Calculated properties

compound  space group  case  method  remark  net spin moment of the cell [μB]  largest spin moment on one atom [μB]
SrClBr  P4/nmm  neutral Br interstitial, 24-atom cell  DFT (PBEsol)  -  1  0.345
rhombohedral Ba2La2NiTe2O12  R-3  neutral lanthanum-site vacancy, 38-atom cell  DFT (PBEsol)  doubtful: the moment doesn't fit the electron count, so bands are partly filled on this k-mesh  5.705  1.827